Computed values

Calculations on an ordered monolayer of the phosphonic acid C12H27O3P (R-PO(OH)2 → RPO3H* + ½ H2, R = dodecyl) on bare Co(0001) (4.76 molecules per nm², 1 per cell) with optB88-vdW on rev-vdW-DF2 geometries (remark: not checked against measurements; uncertain by about 0.2 μB) yield a change in the ferromagnetic slab's spin moment on coating of 0.0 μB per molecule.